Calculated properties

RPBE ΔSCF on r2SCAN+rVV10 geometries predicts that a surface Co atom (bonded to 2 H and 9 Co; 0.1 Å above the adsorbate-free surface's top heavy atom) beside reacted AsH3 (split into As (on Co) and 3 × H (on Co)) on uncovered (0001) face of cobalt (adsorbate coverage of 1.19 per nm²) (remark: its lab check passed, but had no case like this; other products may be lower; about the mean of a spin-split line) has a core-level Co 2p3/2 binding-energy shift (relative to the substrate's own line) of -0.09 eV. r2SCAN ΔSCF on r2SCAN+rVV10 geometries gives a surface Co atom (bonded to 7 Si, and to S of the adsorbate; 0.4 Å below the adsorbate-free surface's top heavy atom) beside reacted SF4 (split into FS (on Co and Si) and 3 × F (on Si)) on bare CoSi2(111), ending in a Si-Co-Si trilayer (coverage 0.91 per nm²) (remark: its lab check passed, but had no case like this; other products may be lower) a core-level Co 2p3/2 binding-energy shift (relative to the substrate's own line) of 0.15 eV, an initial-state part of the Co 2p3/2 shift (relative to the substrate's own line) of 0.26 eV and a final-state (screening) part of the Co 2p3/2 shift (relative to the substrate's own line) of -0.11 eV.